Simulation summary

Compound; Case; Theory; Remark; Result
reaction SiH3SiH2* → SiH3* + SiH2* on Si-terminated IrSi(011) (axes b < a < c) precovered with 10.2 F per nm²; lateral cell area: 1.57 nm²; rev-vdW-DF2; "this method missed its lab check on clean surfaces' barriers; the surface itself rearranges; the layer rearranges into a lower form than its reference; an adsorbed state may be short-lived; the layer has a lower arrangement that the search missed; counts from the reactant's rearranged layer; the top may be too high, as its layer is in a higher form than the reactant's; the search may have missed a lower arrangement of the layer; may include a further rebuilding of the surface; the barrier may be far too high, as the top wasn't joined to the reactant; no saddle, as the path falls straight to the products"; E_max(proposed path) − E(adsorbed reactant) 1.54 eV
RhCl(PF3)2(a) → RhCl(PF3)(a) + PF3(a) on zinc-precovered rhodium (111) at 15.9 Zn nm⁻²; lateral cell area: 1.57 nm²; r2SCAN+rVV10//rev-vdW-DF2; "the same calculation in rev-vdW-DF2 missed its lab check on clean surfaces' barriers; it may split as it lands; no saddle was found on the path; the slab's lower magnetic state isn't used"; E_max(proposed path) − E(adsorbed reactant) 1.53 eV
H loss from cyclo[CH(O)CH2CH2CHCHCH2CH2CH]* to the surface, giving cyclo[CCH(O)CH2CH2CHCHCH2CH2]* + H*, on Ir(100); -; rev-vdW-DF2; "this method missed its lab check; no saddle was found on the path"; E_max(proposed path) − E(adsorbed reactant) 0.02 eV
reaction Al(C2H5)3* → Al(C2H5)2* + C2H5* on Al-terminated θ-CuAl2(001) precovered with 1.1 iPr-amd per nm²; 1.83 nm² cell, iPr-amd: N,N'-diisopropylacetamidinate; rev-vdW-DF2; "this method missed its lab check on clean surfaces' barriers; the surface itself rearranges; the layer rearranges into a higher form than its reference, and a lower one may exist; no saddle was found on the path"; E_max(proposed path) − E(adsorbed reactant) 0.10 eV
surface reaction AlHI* → AlI* + H* on the Al-terminated γ-TiAl(110) surface; -; optB88-vdW//rev-vdW-DF2; "the same calculation in rev-vdW-DF2 missed its lab check; no saddle, as the path falls straight to the products"; E_max(proposed path) − E(adsorbed reactant) 0.15 eV
cleavage of AlI3* into AlI2* and I* on RhAl(110) with Al/Rh termination and 4.9 preadsorbed I per nm²; lateral cell area: 1.01 nm²; RPBE//rev-vdW-DF2; "an adsorbed state may be short-lived; the barrier may be too high, as the path starts above the reactants' lowest state; no saddle, and the path may rise further; the reactant is unbound in this method, so this means little"; E_max(proposed path) − E(adsorbed reactant) 0.48 eV
reaction AlH2(Me-amd)* → AlH(Me-amd)* + H* on Al/Sc-terminated Al3Sc(111); Me-amd: N,N'-dimethylacetamidinate; r2SCAN+rVV10//rev-vdW-DF2; "the same calculation in rev-vdW-DF2 missed its lab check; no saddle, as the path falls straight to the products; the top lies below the separated reactants or products"; E_max(proposed path) − E(adsorbed reactant) -0.07 eV
AlCl3F* → AlCl2F* + Cl* over the clean Al-terminated D023-ZrAl3(110) surface; -; optB88-vdW//rev-vdW-DF2; "the same calculation in rev-vdW-DF2 missed its lab check; no saddle, as the path falls straight to the products; the top lies below the separated reactants or products"; E_max(proposed path) − E(adsorbed reactant) -0.09 eV
the reaction Ru(cyclo[CCHCHCHCH])* → Ru* + cyclo[CCHCHCHCH]* on Al/Ru-terminated RuAl(110); -; RPBE//rev-vdW-DF2; "an adsorbate's ring lies on the surface, and has nearly left its metal; no saddle, and the path may rise further"; E_max(proposed path) − E(adsorbed reactant) 1.73 eV
chlorine transfer to the surface (Ta(CH3)3Cl2* → Ta(CH3)3Cl* + Cl*) on Si-terminated TaSi2(10-12) with an initial Si adatom density of 11.8 nm⁻²; lateral cell area: 1.53 nm²; r2SCAN+rVV10//rev-vdW-DF2; "the same calculation in rev-vdW-DF2 missed its lab check on clean surfaces' barriers; no saddle, as the path falls straight to the products; the top lies below the separated reactants or products"; "E_max(proposed path) − E(adsorbed reactant) -0.24 eV; Ea,app along the proposed path (gas-phase reactant as reference) -0.97 eV"
the reaction AlCl3* → AlCl2* + Cl* on Al-terminated Al3Ti(110) precovered with 3.6 CH3CH(CH3)O per nm²; 1.4 nm² cell; RPBE//rev-vdW-DF2; "the layer rearranges into a higher form than its reference, and a lower one may exist; an adsorbed state may be short-lived; no saddle was found on the path; the reactant is unbound in this method, so this means little; the top lies below the separated reactants or products"; E_max(proposed path) − E(adsorbed reactant) -0.03 eV
dissociation of adsorbed Si3H8 into adsorbed SiH3SiHSiH3 and H on Ni/Si-terminated NiSi(111) with 6.9 preadsorbed Cl atoms per nm²; lateral cell area: 1.16 nm²; optB88-vdW//rev-vdW-DF2; "the same calculation in rev-vdW-DF2 missed its lab check on clean surfaces' barriers; an adsorbed state may be short-lived; no saddle was found on the path"; E_max(proposed path) − E(adsorbed reactant) 0.98 eV
reaction Ni(CH2CHCH2)(Cp)* → Ni(CH2CHCH2)* + (Cp)* on Ni-terminated δ-Ni2Si(100) (axes b < a < c) precovered with 5.7 CH3 per nm²; lateral cell area: 1.05 nm²; optB88-vdW//rev-vdW-DF2; "the same calculation in rev-vdW-DF2 missed its lab check on clean surfaces' barriers; the layer rearranges into a higher form than its reference, and a lower one may exist; no saddle, and the path may rise further"; E_max(proposed path) − E(adsorbed reactant) 0.69 eV
elementary step TiI4* → TiI3* + I* at the Si/Ti-terminated (0001) surface of Ti5Si3; -; r2SCAN+rVV10//rev-vdW-DF2; "the same calculation in rev-vdW-DF2 missed its lab check; run without spin, with rev-vdW-DF2's change with spin added; the program warned about an electronic state; it probably has a faster way to split; no saddle, as the path falls straight to the products; further bonds break past the saddle; the top lies below the separated reactants or products"; "E_max(proposed path) − E(adsorbed reactant) -0.11 eV; Ea,app along the proposed path (gas-phase reactant as reference) -3.86 eV"
reaction Co(tmeda)Cl2* → Co(tmeda)Cl* + Cl* on Co(0001); tmeda: tetramethylethylenediamine; r2SCAN+rVV10//rev-vdW-DF2; "the same calculation in rev-vdW-DF2 missed its lab check; a bond is so stretched that an adsorbate may be little more than its pieces; the path may not begin at the reactant's pose; it probably has a faster way to split; no saddle was found on the path; further bonds break past the saddle"; E_max(proposed path) − E(adsorbed reactant) 0.20 eV
reaction AlH3(N(CH3)3)* → AlH3* + N(CH3)3* on Al/Co-terminated CoAl(110) precovered with 6.6 Cl per nm²; lateral cell area: 0.91 nm²; r2SCAN+rVV10//rev-vdW-DF2; "the same calculation in rev-vdW-DF2 missed its lab check on clean surfaces' barriers; the layer rearranges into a higher form than its reference, and a lower one may exist; no saddle was found on the path; the slab's lower magnetic state isn't used"; E_max(proposed path) − E(adsorbed reactant) 1.10 eV
Nb(CH3)3Cl2* → Nb(CH3)3Cl* + Cl* step on Si-terminated NbSi2(10-12) at a CH3 precoverage of 6.5 nm⁻²; lateral cell area: 1.53 nm²; rev-vdW-DF2; "this method missed its lab check on clean surfaces' barriers; the surface itself rearranges; the barrier may be far too high, as the path may not begin at the reactant's lowest pose; the layer rearranges into a higher form than its reference, and a lower one may exist; may include a further rebuilding of the surface; no saddle was found on the path"; E_max(proposed path) − E(adsorbed reactant) 1.77 eV
the reaction MoO2Br2* → MoO2Br* + Br* on Si-terminated tetragonal MoSi2(112) precovered with 6.5 Br per nm²; 1.24 nm² cell; rev-vdW-DF2; "this method missed its lab check on clean surfaces' barriers; the surface itself rearranges; it may split as it lands; the layer has a lower arrangement that the search missed; no saddle, and the path may rise further"; E_max(proposed path) − E(adsorbed reactant) 0.82 eV
WCl6* → WCl5* + Cl* on H-precovered, Si-terminated tetragonal WSi2(112) (7.2 H/nm²); lateral cell area: 1.24 nm²; RPBE//rev-vdW-DF2; "the layer rearranges into a higher form than its reference, and a lower one may exist; a ligand has nearly left the adsorbed molecule; no saddle, and the path may rise further; the top lies below the separated reactants or products"; E_max(proposed path) − E(adsorbed reactant) -0.09 eV
the reaction Ti(N(CH3)2)2(Cp)* → Ti(N(CH3)2)(Cp)* + N(CH3)2* on Si/Ti-terminated C54-TiSi2(131) (axes a < b < c); -; r2SCAN+rVV10//rev-vdW-DF2; "the same calculation in rev-vdW-DF2 missed its lab check; no saddle was found on the path"; E_max(proposed path) − E(adsorbed reactant) 0.18 eV
Al(CH3)3* → Al(CH3)2* + CH3* on CH3-precovered (7.8 nm⁻²) Al/Ir-terminated IrAl(110); lateral cell area: 1.02 nm²; RPBE//rev-vdW-DF2; "an adsorbed state may be short-lived; the surface itself rearranges; the layer rearranges into a higher form than its reference, and a lower one may exist; getting through the layer probably has a higher barrier; no saddle was found on the path; the reactant is unbound in this method, so this means little"; E_max(proposed path) − E(adsorbed reactant) 3.06 eV
reaction Ni(iPr-dad)* → Ni* + iPr-dad* on Al-terminated Ni2Al3(10-11); iPr-dad: 1,4-diisopropyl-1,4-diazabutadiene; optB88-vdW//rev-vdW-DF2; "the same calculation in rev-vdW-DF2 missed its lab check; the barrier may be far too high, as the top wasn't joined to the reactant; no saddle, as the path falls straight to the products"; E_max(proposed path) − E(adsorbed reactant) 0.51 eV
elementary step Si3H8* → SiH3SiH2SiH2* + H* on the Si termination of Mo3Si(110) at 5.9 nm⁻² I precoverage; lateral cell area: 1.35 nm²; optB88-vdW//rev-vdW-DF2; "the same calculation in rev-vdW-DF2 missed its lab check on clean surfaces' barriers; it may split as it lands; the barrier may be far too high, as the top wasn't joined to the reactant; getting through the layer probably has a higher barrier; no saddle, as the path falls straight to the products"; E_max(proposed path) − E(adsorbed reactant) 1.07 eV
Al(C2H5)3(a) → Al(C2H5)2(a) + C2H5(a) on Al-terminated Al3Ta(110) with 5.0 adsorbed C2H5 per nm²; lateral cell area: 1.4 nm²; optB88-vdW//rev-vdW-DF2; "the same calculation in rev-vdW-DF2 missed its lab check on clean surfaces' barriers; it may split as it lands; the layer rearranges into a higher form than its reference, and a lower one may exist; no saddle, and the path may rise further"; E_max(proposed path) − E(adsorbed reactant) 2.13 eV
reaction MoCp2Cl2* → MoCp2Cl* + Cl* on Mo(110) precovered with 6.8 Cl per nm²; lateral cell area: 1.75 nm²; r2SCAN+rVV10//rev-vdW-DF2; "the same calculation in rev-vdW-DF2 missed its lab check on clean surfaces' barriers; an adsorbed state may be short-lived; no saddle, as the path falls straight to the products"; E_max(proposed path) − E(adsorbed reactant) 0.28 eV